(10-10) face of beta-Si3N4 carrying 4.5 NH2 and 4.5 NH groups per square nanometer, etch step (*N)3Si(OH) + H2O(g) + H2O(g) → (*N)2Si(OH)2 + *NH + H2O(g) (H2O breaking the Si-N back bond, with a second H2O as the proton's relay), in-plane cell area of 1.32 nm² | HSE06-D3(BJ)//r2SCAN+rVV10 with a CCSD(T) cluster correction (remark: not checked against measurements; a better way to the gas may need less) | desorption energy of the gas-phase product 0.29 eV
(111) face of TiN with NH filling all positions of the missing next nitrogen layer, F atom (in F4S, which has no bond to the surface; bonded to S; one of 2 alike) of reacted SF6 (split into F4S (with no bond to the surface) and 2 × F (on Ti)), adsorbate coverage of 1.08 per nm² | RPBE ΔSCF on r2SCAN+rVV10 geometries (remark: not checked against measurements; an idealized termination; other products may be lower; a charge-transfer final state, so the main line may lie higher) | ΔBE(F 1s) vs. F bonded to S in SF6(g) (adsorbate-free surface work function Φ added) -4.79 eV
gaseous RuO(OH)2, name: dihydroxooxoruthenium | binary-encounter-Bethe (BEB) theory on G0W0 levels//ωB97X-D3(BJ) (remark: not checked against measurements; a ground state's spin is unsure) | electron-impact ionization rate constant (Maxwellian EEDF, T_e = 2 eV) 2.2e-16 m³/s | electron-impact ionization rate constant (Maxwellian EEDF, T_e = 3 eV) 1.9e-15 m³/s | electron-impact ionization rate constant (Maxwellian EEDF, T_e = 5 eV) 1.3e-14 m³/s | electron-impact ionization rate constant (Maxwellian EEDF, T_e = 10 eV) 7e-14 m³/s
gas-phase reaction BH2N(C(CH3)(NCH3))(CH3) → BHN(C(CH3)(NCH3))(CH3) + H | a collision-limit estimate on r2SCAN-D4//PBE0-D3(BJ) with Lindemann falloff (remark: not checked against measurements) | log k upper limit (base 10, k in s⁻¹) at 300 °C and 100 Pa N2 -14.0
non-crystalline In–Ga–Zn oxide with [In]:[Ga]:[Zn] = 3:1:1, H atom (neighbours In at 1.72 Å (which has 4 O), In at 2.18 Å (4 O); nearest O at 2.11 and 2.61 Å) at an O vacancy with one H 2.4 Å away (charge 0; as H on metal; the missing O was bonded to 3 In and 1 Ga; the metals nearest to the vacant site are Ga at 1.6 Å, In at 2.3 Å, In at 2.5 Å, In at 3.6 Å and Ga at 3.8 Å) | LAK on r2SCAN geometries (remark: a learned potential made the glass; it may ionize in a larger cell; this form is never the stable one in HSE06) | s contribution to the local spin moment in the PAW sphere 0.022 electrons
non-crystalline In–Ga–Zn oxide with [In]:[Ga]:[Zn] = 1:4:1, O atom (bonded to 3 Ga; 2.43 Å from the defect) at an O vacancy holding one H (charge -1; as H on metal; the missing O was bonded to 3 Ga; nearest metals Ga at 1.6 Å, Ga at 1.7 Å, Ga at 2.1 Å, Ga at 3.4 Å and Ga at 3.5 Å) | HSE06 on r2SCAN geometries (remark: such values missed their lab check; a learned potential made the glass; metals trap two of the electrons, and in HSE06 such forms are almost never as stable as charge +1) | ¹⁷O quadrupole coupling C_Q (eQV_zz/h) 6.09 MHz
an O vacancy holding one H in amorphous In-W oxide (In:W = 5:1), mean over sites | DD-PBE0 (remark: a learned potential made the glass; not checked against measurements; only 6 of 12 sites gave a value) | energy of reaction per H for incorporation of H from H2 gas into the vacancy, q = +2 before and +1 after filling, E_F at CBM (negative = exothermic) -0.92 eV
surface reaction Si3H8_ads → SiH3SiH2SiH2_ads + H_ads on Ti5Si3(0001), Si/Ti termination | harmonic transition-state theory on RPBE//rev-vdW-DF2 (remark: the program warned about an electronic state; an adsorbate has partly split; it probably has a faster way to split) | log10 of the site-normalized backward rate constant in s⁻¹ at unit coverages, 300 °C -3.2